| Compound | Symmetry | System | Theory | Remark | Result |
|---|---|---|---|---|---|
| wurtzite aluminum nitride | #186 | nitrogen-site vacancy complexed with a boron dopant on an aluminum site, charge 0, spin 1/2, about Cs symmetry, nucleus: Al with 3 N at 1.90 to 1.92 Å, 3.34 Å from the atom with the most spin, mean of 2 alike | DD-PBE0 on HSE06 geometries | - | e²qQ/h of ²⁷Al 5.85 MHz; net unpaired spin inside the atomic Voronoi polyhedron 0.050 electrons |
| alpha-Al2O3 | R-3c | Mg on Al's site next to Y on Al's site, charge 0, spin 1/2, about C1 symmetry, nucleus: Al with 6 O at 1.80 to 1.99 Å, 1.97 Å from the atom with the most spin | DD-PBE0 on HSE06 geometries | the sign means little, as η is near 1 | e²qQ/h of ²⁷Al 3.88 MHz |